We ran RPBE on the bcc W Σ5 (310)[001] symmetrical tilt grain boundary containing Mg (segregant areal density 1.26 nm^-2) (remark: the same calculation in r2SCAN missed its lab check) and found that its segregation energy from its most stable site in bulk W (negative if bound) (most stable site) is -0.23 eV.
We ran TASK on a near-interface O vacancy plus N at the 4H-SiC(0001)/Al2O3 interface (depth 0.8 Å from interface 1 into amorphous Al2O3, 4H-SiC Si face (0001)) (remark: one site in one model; one charge is only metastable; the same calculation in HSE06 missed its lab check) and found that its transition level above valence band of 4H-SiC (+1/0) is -1.20 eV.
We ran HSE06 on Y_C in diamond (carbon) (total magnetic moment 1 μB for q = 0 and 0 μB for q = -1) (remark: such energies were too low in their lab check) and found that its vertical emission energy if radiative (electron capture at charge 0) is 2.52 eV, its vertical photoionization energy (electron release from charge -1) is 3.38 eV, its vertical emission energy if radiative (hole capture at charge -1) is 1.91 eV and its vertical photoionization energy (hole release from charge 0) is 2.78 eV.
When an O atom (bonded to 1 Ga and 3 Zn; 3.34 Å from the defect) (the lower in coupling of 2 such) at interstitial H (charge -1; as a hydroxyl; nearest metals Zn at 2.4 Å, Ga at 2.4 Å, Zn at 2.4 Å, Zn at 2.6 Å and Ga at 3.2 Å) in amorphous GaZnO_x (Ga/Zn = 1/1) is calculated with r2SCAN (remark: such values missed their lab check; a learned potential made the glass; metals trap two of the electrons; includes a lasting rearrangement of the glass), the quadrupole coupling C_Q of ¹⁷O is -3.01 MHz and the field-gradient asymmetry η is 0.74.
We ran r2SCAN with a full core hole on an O atom (neighbours Ga at 1.85 Å (which has 4 O), Zn at 1.92 Å (4 O), Zn at 1.94 Å (4 O)) in amorphous GaZnO_x (Ga/Zn = 1/2) (pristine structure from quench run 1, 1 eV line broadening, absolute energy scale set by the measured peak of ZnO) (remark: such values missed their lab check; a learned potential made the glass) and found that its onset of the O K-edge absorption (where the cross-section reaches 0.25 Mb) is 532.14 eV, its centroid of the O K-edge absorption (over 528 to 548 eV) is 538.74 eV, its peak energy of the O K-edge absorption (1st of 5 peaks) is 533.3 eV, its peak energy of the O K-edge absorption (2nd of 5 peaks) is 536.0 eV, its peak energy of the O K-edge absorption (3rd of 5 peaks) is 539.8 eV and its peak energy of the O K-edge absorption (4th of 5 peaks) is 541.9 eV.
When a t-HfO2 (101) slab in vacuum (P42/nmc, 6 cation layers) (indexed on a 3.6 × 3.6 × 5.2 Å cell, with 2 H2O taken up on each face, doped with 2 Gd for Hf and 1 O vacancy per 45 Å² cell, dopants in the outermost cation layer at the face with the lower vacuum level before doping) is calculated with PBEsol on r2SCAN+rVV10 geometries (remark: the same calculation in r2SCAN+rVV10 missed its lab check; includes the doped film's leaving its phase; the doped film is only metastable with the dopants in the middle), the segregation energy from the film's middle (negative if favorable) is -0.242 eV per Gd.
When H diffusion along the (11-23)[1-100] symmetric tilt grain boundary in hcp Ru is calculated with PBEsol (remark: the same calculation in r2SCAN missed its lab check), the activation energy including any defect formation (along [1-100]) is 0.32 eV, the activation energy including any defect formation (along [11-2-2]) is 0.58 eV, the activation energy in the easiest direction minus the bulk's is -0.26 eV and the activation energy in the easiest direction minus the bulk's, plus the segregation energy is -0.51 eV.
When the (F_C + O_i) complex in 4H-silicon carbide (No. 186) (4H structure, net charge 0, Cs-symmetric geometry) is calculated with HSE06 at r2SCAN's lattice, the mean distance from O to 2 Si neighbours (for the defect's O, 96-site cell, one k-point) is 1.640 Å and the mean distance from F to 2 Si neighbours (for the defect's F, 96-site cell, one k-point) is 1.773 Å.